DFT results

| crystal | space group | case | method | remark | result |
|---|---|---|---|---|---|
| Nb2PtSe6 | C2/m | under biaxial strain of -1.6% in the (010) plane | rev-vdW-DF2 | - | density of states within about 0.2 eV of the Fermi energy 0.211 states/eV per atom; energy relative to the unstrained structure 4.154 meV/atom; average in-plane stress (tensile positive) -1.838 GPa |
| 1T-ZrTe2 | P-3m1 | -2% uniaxial strain along [11-20] | DFT (r2SCAN) | - | density of states within about 0.2 eV of the Fermi energy 0.246 states/eV per atom; ⟨vF⟩ 4.253 10⁵ m/s |
| CaCuAsF | P4/nmm | on the lattice of SrCuAsF | DFT (r2SCAN) | - | density of states within about 0.2 eV of the Fermi energy 0.411 states/eV per atom |
| TaHfSeTe3 | Pm | under biaxial strain of -1% in the (001) plane | HISS | - | density of states within about 0.2 eV of the Fermi energy 0.355 states/eV per atom |
| InSc2YAs | P4/mmm | - | r2SCAN+rVV10 | - | density of states within about 0.2 eV of the Fermi energy 0.491 states/eV per atom |
| Al5Ni4Pt | P4/m | - | WC+SOC | - | density of states within about 0.2 eV of the Fermi energy 0.389 states/eV per atom |
| TiNa2N2 | P-3m1 | - | WC | - | density of states within about 0.2 eV of the Fermi energy 0.248 states/eV per atom |
| CuAuO2 | R-3m | - | DFT (r2SCAN) | - | density of states within about 0.2 eV of the Fermi energy 0.466 states/eV per atom; ⟨vF⟩ 3.456 10⁵ m/s |
| PbFe | P6/mmm | 120° spin structure | AM05 | - | density of states within about 0.2 eV of the Fermi energy 1.272 states/eV per atom; max. atomic spin moment ms 1.901 Bohr magnetons; energy referenced to the calculation started from parallel spins 176.1 meV per Fe atom |
| Ti3SbTe6 | R-3 | lattice parameters set to Ti3VTe6 values | DFT (r2SCAN) | - | density of states within about 0.2 eV of the Fermi energy 0.687 states/eV per atom |
| Au5Hf | Cmmm | - | vdW-DF-cx | - | density of states within about 0.2 eV of the Fermi energy 0.443 states/eV per atom |
| Ti3Ru | Pm-3n | - | hybrid DFT (HSE06) | - | density of states within about 0.2 eV of the Fermi energy 0.991 states/eV per atom |
| AlRh6Zr | P4/mmm | biaxially strained by +2% in the (001) plane, cell otherwise fixed | DFT (r2SCAN) | - | density of states within about 0.2 eV of the Fermi energy 0.770 states/eV per atom; average in-plane stress (tensile positive) 9.120 GPa |
| Ba5AuZn4 | P4/mmm | -1.5% uniaxial strain along [100] | AM05 | - | density of states within about 0.2 eV of the Fermi energy 0.795 states/eV per atom |
| AuPdP2 | P-3m1 | at a pressure of 2 GPa | r2SCAN+rVV10 | - | density of states within about 0.2 eV of the Fermi energy 0.427 states/eV per atom; ⟨vF⟩ 6.348 10⁵ m/s |
| Pd6IrCr | P4/mmm | - | MS-B86bl | doubtful | density of states within about 0.2 eV of the Fermi energy 1.295 states/eV per atom; degree of spin polarisation around EF 18.06 %; max. atomic spin moment ms 3.263 Bohr magnetons |